Ir2Pt [P-3m1] / r2SCAN / elastic tensor component C13 201.6 GPa / elastic tensor component C33 557.3 GPa / elastic tensor component C44 143.5 GPa / Poisson's ratio from the Hill-averaged bulk and shear moduli 0.294 / longitudinal acoustic velocity (polycrystalline average) 4.933 km/s / isotropic aggregate VS 2.666 km/s
CoNb2Zn [P4/mmm] / HSE06 / elastic tensor component C13 119.5 GPa / elastic tensor component C33 222.1 GPa / elastic tensor component C44 110.5 GPa / Poisson's ratio from the Hill-averaged bulk and shear moduli 0.351 / longitudinal acoustic velocity (polycrystalline average) 5.324 km/s / isotropic aggregate VS 2.549 km/s
BGaN2 [P-4m2] / PBEsol / elastic tensor component C13 176.4 GPa / elastic tensor component C33 504.6 GPa / elastic tensor component C44 212.5 GPa / Poisson's ratio from the Hill-averaged bulk and shear moduli 0.225 / HV (empirical estimate) 26.91 GPa / longitudinal acoustic velocity (polycrystalline average) 9.653 km/s
In3MnRu2 [P4/mmm] / LDA / elastic tensor component C13 140.8 GPa / elastic tensor component C33 223.9 GPa / elastic tensor component C44 97.73 GPa / largest local spin magnetic moment μ_spin 2.902 Bohr magnetons / magnetocrystalline anisotropy energy E_MCA (positive favors an easy axis) -0.078 meV per atom / MCA energy density (+ easy axis, − easy plane) -0.796 MJ/m³
At2Ba [P-3m1] / r²SCAN+D3(BJ) / elastic tensor component C13 7.05 GPa / elastic tensor component C33 12.27 GPa / elastic tensor component C44 4.50 GPa / Poisson's ratio from the Hill-averaged bulk and shear moduli 0.305
AgCu2Pd [P4/mmm] / HSE06 / elastic tensor component C13 122.0 GPa / elastic tensor component C33 128.8 GPa / elastic tensor component C44 77.50 GPa / Poisson's ratio from the Hill-averaged bulk and shear moduli 0.368 / longitudinal acoustic velocity (polycrystalline average) 4.182 km/s / isotropic aggregate VS 1.908 km/s
Al2Te3 (aluminum telluride) [I4_1md] / r2SCAN / elastic tensor component C13 7.56 GPa / elastic tensor component C33 32.24 GPa / elastic tensor component C44 15.08 GPa / Poisson's ratio from the Hill-averaged bulk and shear moduli 0.238 / longitudinal acoustic velocity (polycrystalline average) 3.074 km/s / isotropic aggregate VS 1.802 km/s
Mn2Rh3Ge [P63/mmc] / r2SCAN (remark: not the ground state) / elastic tensor component C13 116.3 GPa / elastic tensor component C33 302.2 GPa / elastic tensor component C44 42.54 GPa / largest local spin magnetic moment μ_spin 4.265 Bohr magnetons / Poisson's ratio from the Hill-averaged bulk and shear moduli 0.338 / longitudinal acoustic velocity (polycrystalline average) 5.280 km/s
Hf2MnPt9 [P4/mmm] / PBEsol / elastic tensor component C13 200.3 GPa / elastic tensor component C33 353.4 GPa / elastic tensor component C44 136.9 GPa / largest local spin magnetic moment μ_spin 3.947 Bohr magnetons / Poisson's ratio from the Hill-averaged bulk and shear moduli 0.313 / longitudinal acoustic velocity (polycrystalline average) 4.508 km/s
CGaHf2 [R3m] / PBEsol / elastic tensor component C13 70.47 GPa / elastic tensor component C33 270.9 GPa / elastic tensor component C44 90.71 GPa / Poisson's ratio from the Hill-averaged bulk and shear moduli 0.215 / longitudinal acoustic velocity (polycrystalline average) 4.984 km/s / isotropic aggregate VS 3.003 km/s
NbO4Rb3 [I-42m] / BEEF-vdW / elastic tensor component C13 23.81 GPa / elastic tensor component C33 32.53 GPa / elastic tensor component C44 9.62 GPa / Poisson's ratio from the Hill-averaged bulk and shear moduli 0.373 / longitudinal acoustic velocity (polycrystalline average) 3.317 km/s / isotropic aggregate VS 1.494 km/s
BaHTeI [P63mc] / r2SCAN / elastic tensor component C13 8.98 GPa / elastic tensor component C33 13.94 GPa / elastic tensor component C44 8.61 GPa / Poisson's ratio from the Hill-averaged bulk and shear moduli 0.370
CaRhO6Br [P312], on the lattice of SrRhO6Br / PBEsol / elastic tensor component C13 23.77 GPa / elastic tensor component C33 87.03 GPa / elastic tensor component C44 23.18 GPa / Poisson's ratio from the Hill-averaged bulk and shear moduli 0.265 / longitudinal acoustic velocity (polycrystalline average) 5.389 km/s / isotropic aggregate VS 3.046 km/s
CuO8Zn7 [P4/mmm] / PBEsol / elastic tensor component C13 159.2 GPa / elastic tensor component C33 248.4 GPa / elastic tensor component C44 79.30 GPa / Poisson's ratio from the Hill-averaged bulk and shear moduli 0.349 / longitudinal acoustic velocity (polycrystalline average) 6.251 km/s / isotropic aggregate VS 3.012 km/s
HMgRaSb [P3m1] / PBEsol / elastic tensor component C13 20.53 GPa / elastic tensor component C33 37.50 GPa / elastic tensor component C44 28.81 GPa / Poisson's ratio from the Hill-averaged bulk and shear moduli 0.221 / longitudinal acoustic velocity (polycrystalline average) 3.379 km/s / isotropic aggregate VS 2.022 km/s
Ga2Ru [P4/mmm] / r2SCAN / elastic tensor component C13 115.1 GPa / elastic tensor component C33 221.9 GPa / elastic tensor component C44 43.55 GPa / Poisson's ratio from the Hill-averaged bulk and shear moduli 0.322 / longitudinal acoustic velocity (polycrystalline average) 4.903 km/s / isotropic aggregate VS 2.514 km/s
AlMnPt [P6_3/mmc] / r2SCAN / elastic tensor component C13 81.77 GPa / elastic tensor component C33 234.7 GPa / elastic tensor component C44 35.26 GPa / largest local spin magnetic moment μ_spin 3.929 Bohr magnetons / Poisson's ratio from the Hill-averaged bulk and shear moduli 0.335 / longitudinal acoustic velocity (polycrystalline average) 4.742 km/s
D022-Al3Mg / PBEsol / elastic tensor component C13 49.11 GPa / elastic tensor component C33 107.5 GPa / elastic tensor component C44 37.97 GPa / Poisson's ratio from the Hill-averaged bulk and shear moduli 0.286 / longitudinal acoustic velocity (polycrystalline average) 6.799 km/s / isotropic aggregate VS 3.719 km/s
BaFeLa2 [R-3m] / PBEsol / elastic tensor component C13 12.70 GPa / elastic tensor component C33 33.73 GPa / elastic tensor component C44 5.86 GPa / Poisson's ratio from the Hill-averaged bulk and shear moduli 0.325 / longitudinal acoustic velocity (polycrystalline average) 2.331 km/s / isotropic aggregate VS 1.188 km/s
ordered TiMnIrGa0.5Al0.5 [P-4m2] / r2SCAN (remark: doubtful) / elastic tensor component C13 137.8 GPa / elastic tensor component C33 172.8 GPa / elastic tensor component C44 112.0 GPa / largest local spin magnetic moment μ_spin 3.560 Bohr magnetons / μ_orb of the most magnetic element 0.051 Bohr magnetons / Poisson's ratio from the Hill-averaged bulk and shear moduli 0.352
RbSScSe [R3m] / PBEsol / elastic tensor component C13 27.37 GPa / elastic tensor component C33 93.02 GPa / elastic tensor component C44 30.44 GPa / Poisson's ratio from the Hill-averaged bulk and shear moduli 0.244 / longitudinal acoustic velocity (polycrystalline average) 4.655 km/s / isotropic aggregate VS 2.708 km/s
Cr7Ga [I4/mmm] / PBEsol (remark: doubtful) / elastic tensor component C13 94.48 GPa / elastic tensor component C33 345.4 GPa / elastic tensor component C44 113.7 GPa / largest local spin magnetic moment μ_spin 1.114 Bohr magnetons / Poisson's ratio from the Hill-averaged bulk and shear moduli 0.172 / longitudinal acoustic velocity (polycrystalline average) 6.091 km/s
PdAuIn2 [P-3m1] / PBEsol / elastic tensor component C13 77.87 GPa / elastic tensor component C33 192.7 GPa / elastic tensor component C44 37.76 GPa / Poisson's ratio from the Hill-averaged bulk and shear moduli 0.425
Hg2LiTe4Tl [I-42m] / r2SCAN / elastic tensor component C13 26.03 GPa / elastic tensor component C33 41.42 GPa / elastic tensor component C44 16.80 GPa / Poisson's ratio from the Hill-averaged bulk and shear moduli 0.329 / longitudinal acoustic velocity (polycrystalline average) 2.632 km/s / isotropic aggregate VS 1.329 km/s
Al5CoPt4 [P4/mmm], keeping the Rh4CoAl5 lattice / PBEsol / elastic tensor component C13 267.2 GPa / elastic tensor component C33 298.4 GPa / elastic tensor component C44 131.0 GPa / largest local spin magnetic moment μ_spin 0.604 Bohr magnetons / Poisson's ratio from the Hill-averaged bulk and shear moduli 0.406
Co2Fe2Ga2NiPt [P-4m2] / PBEsol / elastic tensor component C13 182.6 GPa / elastic tensor component C33 275.3 GPa / elastic tensor component C44 107.0 GPa / largest local spin magnetic moment μ_spin 2.754 Bohr magnetons / Poisson's ratio from the Hill-averaged bulk and shear moduli 0.327 / longitudinal acoustic velocity (polycrystalline average) 5.421 km/s
Ru2Co2Ag [I4mm] / PBEsol / elastic tensor component C13 174.9 GPa / elastic tensor component C33 309.4 GPa / elastic tensor component C44 121.2 GPa / largest local spin magnetic moment μ_spin 0.779 Bohr magnetons / Poisson's ratio from the Hill-averaged bulk and shear moduli 0.295 / longitudinal acoustic velocity (polycrystalline average) 5.773 km/s
K2HgSiSe4 [I-42m] / r2SCAN / elastic tensor component C13 10.34 GPa / elastic tensor component C33 76.79 GPa / elastic tensor component C44 8.39 GPa / Poisson's ratio from the Hill-averaged bulk and shear moduli 0.285 / longitudinal acoustic velocity (polycrystalline average) 2.969 km/s / isotropic aggregate VS 1.627 km/s
AuCa2IO2 [R-3m] / r2SCAN / elastic tensor component C13 31.26 GPa / elastic tensor component C33 108.0 GPa / elastic tensor component C44 15.40 GPa / Poisson's ratio from the Hill-averaged bulk and shear moduli 0.324 / longitudinal acoustic velocity (polycrystalline average) 3.990 km/s / isotropic aggregate VS 2.037 km/s
HfTiNbPb [P4mm] / HSE12 / elastic tensor component C13 89.77 GPa / elastic tensor component C33 194.1 GPa / elastic tensor component C44 72.17 GPa / Poisson's ratio from the Hill-averaged bulk and shear moduli 0.301 / longitudinal acoustic velocity (polycrystalline average) 4.356 km/s / isotropic aggregate VS 2.324 km/s
Cd2InNaS4 [I-42m] / PBEsol / elastic tensor component C13 44.07 GPa / elastic tensor component C33 52.59 GPa / elastic tensor component C44 20.05 GPa / Poisson's ratio from the Hill-averaged bulk and shear moduli 0.377 / longitudinal acoustic velocity (polycrystalline average) 4.070 km/s / isotropic aggregate VS 1.808 km/s
IrPb [P6_3/mmc] / optB88-vdW / elastic tensor component C13 118.4 GPa / elastic tensor component C33 201.0 GPa / elastic tensor component C44 75.47 GPa / Poisson's ratio from the Hill-averaged bulk and shear moduli 0.360 / longitudinal acoustic velocity (polycrystalline average) 3.494 km/s / isotropic aggregate VS 1.635 km/s